DFT results

r2SCAN with HSE06 band edges gives Ti_Nb in fergusonite yttrium orthoniobate in C2/c (in the growth regime where the defect forms most readily) a formation energy E_f of the defect with charge +2 for a Fermi level at the top of the valence band of 0.04 eV, a formation energy E_f of the defect with charge 0 for a Fermi level at the top of the valence band of 1.57 eV and a formation energy E_f of the defect with charge -1 for a Fermi level at the top of the valence band of 2.63 eV.
r2SCAN with HSE06 band edges gives Mn on Ti's site in TiSi2O6 in C2/c (in the growth that favours it most) (remark: further charges may be stable) a formation energy E_f of the defect with charge 0 for a Fermi level at the top of the valence band of 0.77 eV.
r2SCAN with HSE06 band edges gives Cu_Mg in rock-salt magnesium sulphide (in the growth regime where the defect forms most readily) a formation energy E_f of the defect with charge +1 for a Fermi level at the top of the valence band of 0.35 eV.
r2SCAN+rVV10 with HSE06 band edges gives N_Se in La4N2Se3 in C2/c (Wyckoff 4e, fractional coordinates (0, 0.4, 0.25), defect formation energy minimized over allowed chemical potentials) a formation energy E_f of the defect with charge 0 for a Fermi level at the top of the valence band of 2.21 eV and a formation energy E_f of the defect with charge -1 for a Fermi level at the top of the valence band of 2.91 eV.